{"formula": "AsH₃/Rh(111), clean surface", "case": "undissociated, 1.01 molecules/nm²", "xc": "r2SCAN+rVV10", "remark": "at best metastable, as a reacted form is lower in r2SCAN+rVV10", "surface deformation energy [eV]": 0.06, "E_def(adsorbate) [eV]": 0.08, "interaction energy between the distorted adsorbate and distorted surface [eV]": -1.64, "E_ads,nl (nonlocal dispersion part of the adsorption energy) [eV]": -0.27, "zero-point energy change upon adsorption (ΔZPE) [eV]": 0.07, "highest harmonic vibrational frequency of the adsorbate [cm^-1]": 2212}
{"formula": "non-crystalline Si₃N₄ with surface concentrations [NH₂] = 4.3 nm⁻² and [NH] = 4.3 nm⁻²", "case": "etch step (*N)2(*NH)SiF + H2O(g) → (*N)(*NH)SiF(OH) + *NH (H2O breaking the Si-N back bond (to *N)), attack on the 1.82 Å bond of the Si with pre-reaction bonds to F (1.61 Å) and N (1.70, 1.78, 1.82 Å), in a cell of 1.16 nm²", "xc": "r2SCAN+rVV10", "remark": "one patch of a glass that a learned potential made; one site of one small amorphous model; the surface is metastable, as it has a lower form", "Si-O distance at the transition state (a bond that the reaction forms) [Å]": 2.21, "N-H distance at the transition state (a bond that the reaction forms) [Å]": 2.41, "oxygen–hydrogen separation in the transition state for the bond that breaks [Å]": 0.97, "silicon–nitrogen separation in the transition state for the bond that breaks [Å]": 1.98}
{"formula": "β-Ga₂O₃", "case": "complex of Ga-site Ge and a vacant Ga site, charge -1, spin 1/2, on the Ga site with 4 O at a mean 1.84 Å and the Ga site with 4 O at a mean 1.84 Å, about Cs symmetry, nucleus: Ga with 4 O at 1.84 Å, 4.23 Å from the atom with the most spin", "xc": "DFT-HSE06", "remark": "this charge is never the stable one", "⁶⁹Ga quadrupolar coupling constant C_Q [MHz]": 18.0, "nuclear quadrupole coupling asymmetry η": 0.82, "atomic spin population (Voronoi partitioning) [electrons]": 0.004, "PAW-sphere s spin population of the atom [electrons]": 0.001, "l = 1 component of the spin population in the atom's PAW sphere [electrons]": 0.004, "integrated d spin density inside the atomic PAW sphere [electrons]": 0.002}
{"formula": "the reaction Al(CH3)3* → Al(CH3)2* + CH3* on Al-terminated RuAl(100) precovered with 2.8 CH3 per nm²", "case": "1.07 nm² cell", "xc": "optB88-vdW//rev-vdW-DF2", "remark": "the same calculation in rev-vdW-DF2 missed its lab check on clean surfaces' barriers", "transition-state energy relative to the adsorbed reactant [eV]": 0.96, "apparent activation barrier, referenced to the gas-phase reactant [eV]": -0.64, "coverage-induced shift of the transition-state energy from its clean-surface value, both relative to the gas phase [eV]": -0.08}
{"formula": "non-crystalline InGaZnO₄ formed by cooling at 270 kelvin per picosecond", "case": "O atom (bonded to 1 In and 2 Ga; 2.28 Å from the defect) at an O vacancy holding two H (charge +2; as one H on metal and a hydroxyl; the missing O was bonded to 1 In, 1 Ga and 2 Zn; nearest metals Ga at 1.8 Å, In at 2.1 Å, Zn at 2.4 Å, Zn at 2.5 Å and In at 3.5 Å)", "xc": "LAK on r2SCAN geometries", "remark": "such values missed their lab check; a learned potential made the glass; the sign means little, as η is near 1", "oxygen-17 quadrupolar coupling C_Q [MHz]": 3.23}
{"formula": "ceria (CeO₂)", "case": "O-site F", "xc": "DD-RSH-CAM", "remark": "a further charge may be stable; this method missed its lab check", "most positive stable charge state [e]": 1, "lowest stable charge state [e]": 0.00}
{"formula": "gas-phase dissociation Ru(acac)2(CO)2⁺ → Ru(acac)2(CO)⁺ + CO", "case": "acac: acetylacetonato", "xc": "ωB97M-V//ωB97X-D3(BJ)", "remark": "not checked against measurements", "reaction energy for dissociation at 0 K [eV]": 1.18}
{"formula": "CH₃C(C)CH₂ on the (101̄5) surface of ruthenium", "xc": "rev-vdW-DF2", "q_ads (Bader) [e]": -0.67, "ΔΦ upon adsorption (1 adsorbate per 1.35 nm²) [eV]": -0.40, "highest harmonic wavenumber of the adsorbate [cm^-1]": 3047}
{"formula": "wurtzite GaN", "sg": "P6₃mc", "case": "N-site O, q = +1, without phonon-carrier scattering, orientational average", "xc": "r2SCAN + T-matrix and Boltzmann transport", "remark": "this method missed its lab check on dopants that give free carriers; the defect's scattering is probably a little low", "number density of defects degrading the 300 K lattice thermal conductivity by 10% [cm⁻³]": 4.5e+19, "number density of defects degrading the 300 K lattice thermal conductivity by 50% [cm⁻³]": 9e+20}
{"formula": "Si₃₀C₁₀O₅₅H₃₀ model of organosilicate glass (SiCOH) with a methyl-to-silicon ratio of 1:3", "case": "reaction Si-CH3 + HF → Si-F + CH4 of one molecule with one Si-CH3 bond, at a typical Si–C linkage of 1.83 Å, target Si bonded to 3 O and 1 C, leaving C to 3 H and 1 Si, with Si–C–X angles of 110°, 111° and 112°", "xc": "PBE0-D3(BJ) on r2SCAN+rVV10 geometries", "remark": "the same calculation in r2SCAN+rVV10 missed its lab check on reaction energies; the glass is a bond-switching model", "E_products − E_reactants (free molecule and empty glass as reactants, byproduct removed to the gas phase) [eV]": -1.37}
{"formula": "*CH₃N → *CH₃ + *N over Mo(110)", "xc": "rev-vdW-DF2", "carbon-nitrogen distance in the activated complex (bond being broken) [Å]": 2.06, "magnitude of the imaginary frequency at the transition state in the rigid-slab approximation [cm^-1]": 577, "Bader charge on the adsorbate in the transition state (net) [e]": -1.14, "ΔZPE‡ (forward) [eV]": -0.12}
{"formula": "(0001)-oriented α-Al₂O₃ with a hydroxylated surface (15.3 bridging OH sites/nm²)", "case": "band of the O-H stretch of hydrogen-bonded OH bonded to two Al (one mode per cell) at the reacting site before the step O-H* + SiMe3Cl → O-SiMe3* + HCl, computational cell 1.4 nm² in area", "xc": "DFT-PBEsol", "remark": "such values missed their lab check in r2SCAN+rVV10", "harmonic vibrational wavenumber ν̃ [cm^-1]": 3403}